DFT-HSE06 gives KLiHgF6 (P312) a density of states within about 0.2 eV of the Fermi level of 0.921 states/eV per atom.
r2SCAN+rVV10 gives the (010) surface of NiCu2Al2 (Cm) (5.3 Å film) a surface energy of 2.11 J/m².
TM gives a neutral silver-on-antimony antisite defect (site 2 of 2) in AgSbTe2 (silver antimony ditelluride) (P-3m1, trigonal) (36 atoms per supercell) a density of states within about 0.4 eV of the Fermi level of 0.445 states/eV per atom.
TM gives niobium replacing zirconium in Zr2Mg3 (R-3m, rhombohedral) (site fraction 1/14) (remark: doubtful: it includes the strain energy of another functional's geometry) a substitution energy of 0.63 eV.
DFT-HSE06 predicts that a (010)-oriented PtLaMg2 surface (Cmcm, orthorhombic) (film thickness 5.2 Å) has a work function of 2.74 eV.
DFT-r2SCAN gives a neutral carbon vacancy (site 5 of 5) in MoZr2Ti2C5 (R3m, rhombohedral) (40-atom cell, chemical potentials of the pure elements) a formation energy of 0.15 eV.
PBEsol+D3 gives the (010) surface of MgHgS2 (Cm) (8.2 Å film) an electron affinity of 4.36 eV.
DFT (LDA) predicts that a neutral antimony-on-magnesium antisite defect in MgCaSb2 (Pmmn, orthorhombic) (32-atom cell, chemical potentials of the pure elements) (remark: doubtful: it includes the strain energy of another functional's geometry) has a formation energy of 1.92 eV.
r2SCAN+rVV10 gives ordered IrI2.5Br0.5 (Cm, monoclinic) a formation energy of -0.52 eV per atom.
DFT-r2SCAN gives As substituting for Zn in ZnWO4 (P2/c) (1 in 4) a lattice constant a of 4.728 Å, a lattice constant b of 5.707 Å, a lattice constant c of 5.050 Å, a mean distance from the doped site to its 6 nearest neighbours of 2.205 Å and a change in volume per atom of 3.580 %.
r2SCAN+SOC gives a (110)-oriented ordered W0.625Mo0.375 surface (P4/mmm, tetragonal) (film thickness 6.7 Å) (remark: doubtful: it includes the strain energy of another functional's geometry) a surface energy of 3.44 J/m².
DFT (LDA) gives a (001) slab of InI2 (indium(I) tetraiodoindate(III)) (≈11-Å-thick layer) an ionization potential of 5.83 eV.
DFT-HSE06 predicts that zirconium replacing tantalum in Ru3WTa4 (I4/mmm, tetragonal) (site fraction 1/16) has a substitution energy of -0.55 eV.
DFT (LDA) predicts that a (10-11)-oriented HgAs2 surface (P-3m1, trigonal) (film thickness 13.9 Å) (remark: doubtful: it includes the strain energy of another functional's geometry) has a surface energy of 0.69 J/m².
DFT-r2SCAN predicts that gallium replacing germanium in Na2GeS3 (P2_1/c, monoclinic) (dopant: Ga, 12.5%) has a lattice constant a of 6.924 Å, a lattice constant b of 15.27 Å, a lattice constant c of 5.823 Å, a mean distance from the doped site to its 4 nearest neighbours of 2.272 Å and a change in volume per atom of -0.007 %.
HISS predicts that a (001)-oriented Ru6ZrSc5 surface (Immm, orthorhombic) (film thickness 6.7 Å) (remark: doubtful: it includes the strain energy of another functional's geometry) has a surface energy of 2.29 J/m².
DFT-HSE06 predicts that a (11-20)-oriented HgCdMg2Se4 surface (P3m1, trigonal) (film thickness 6.4 Å) has an ionization potential of 6.31 eV.
GAM gives iron replacing niobium in pyrochlore calcium pyroniobate (site fraction 1/8) (remark: doubtful: it includes the strain energy of another functional's geometry) a substitution energy of 6.84 eV.
DFT (LDA) predicts that a neutral nitrogen vacancy (site 2 of 8) in In2Zn3Ge3N8 (Pm, monoclinic) (32-atom cell, chemical potentials of the pure elements) (remark: doubtful: it includes the strain energy of another functional's geometry) has a formation energy of 3.32 eV.
DFT-HSE06 predicts that a neutral thallium-on-iodine antisite defect in a sheet of TlAcI (24-atom cell, chemical potentials of the pure elements) has a formation energy of 4.00 eV.
DFT-PBEsol predicts that the (10-11) surface of KSnF3 (potassium trifluorostannate(II)) (R-3, rhombohedral) (film thickness 16.0 Å) has an ionization potential of 5.00 eV.
DFT (LDA) gives an isolated sheet of SnSi4C3Ge2 (Imm2, orthorhombic) (1-layer slab) (remark: doubtful) a work function of 4.39 eV.
optPBE-vdW predicts that As substituting for Si in ZrPd2Si2 (I4/mmm) (1 in 10) (remark: doubtful: it includes the strain energy of another functional's geometry) has a substitution energy of 0.64 eV.
DFT-HSE06 gives cobalt replacing platinum (next to 12 Pt) in CuPt7 (Fm-3m, cubic) (site fraction 1/28) (remark: doubtful) a net spin moment of the cell of 8.138 μB.
PET-OMAD-S (machine-learned potential) predicts that a (100)-oriented Rh2YB2C surface (I4/mmm, tetragonal) (film thickness 7.5 Å) has a surface energy of 1.96 J/m².
HISS gives the (100) surface of YCuBC (P4/nmm) (8.9 Å film) (remark: doubtful: it includes the strain energy of another functional's geometry) a surface energy of 2.08 J/m².
DFT-r2SCAN predicts that calcium replacing yttrium in Y3Ge5 (P-62c, hexagonal) (site fraction 1/12) (remark: doubtful) has a substitution energy of 0.81 eV.
PET-OMat-S (machine-learned potential) predicts that TiWO5 (Cm) (remark: without LO-TO splitting) has a highest zone-center phonon frequency of 825 cm⁻¹.
DFT-PBEsol predicts that Al3NiCo4 (R3m, rhombohedral) has a net magnetic moment of 0.58 μB per atom.
PET-OMat-S (machine-learned potential) gives the (100) surface of RhNiCu2 (I-4m2) (7.3 Å film) a surface energy of 1.92 J/m².
DFT-r2SCAN predicts that CsHF2 (caesium bifluoride) (C2/m, monoclinic) has a mean electron effective mass of 0.58 electron masses.
mBEEF predicts that a neutral hydrogen interstitial in Zn2Cd3S2Te3 (Cm, monoclinic) (30-atom cell, chemical potentials of the pure elements) (remark: doubtful: it includes the strain energy of another functional's geometry) has a formation energy of 1.27 eV.